DFT results

The (110) surface of Fe4Co3Pd [I41/amd] (6.1 Å film) was studied in r²SCAN, where its work function equals 4.87 eV.
MgYCu [C2/m] was studied in MGGAC, where its density of states within about 0.4 eV of the Fermi level equals 0.655 states/eV per atom.
Within r2SCAN+rVV10, a neutral Ti vacancy (site 6 of 6) in Ti6PtNiSi8 [Pm] (32-atom cell, from the pure elements) is found to have a formation energy of 2.08 eV.
Ta$_{6}$Mo$_{5}$Co [Immm] was studied in PBEsol, where its volume equals 15.9 Å³/atom.